Computed values

r2SCAN meta-GGA gives beta1-NiZn (P4/mmm) an unscreened plasma energy of the conduction electrons of 6.32 eV, a minimum principal-axis bare plasma energy ħω_p,min of 5.39 eV, a lowest plasmon energy ħω_pl of 13.72 eV, a −ε′/ε″ (633 nm) of 0.49, an αs (opaque sample) of 37 % and a daylight transmission at 10 nm thickness of 35 %.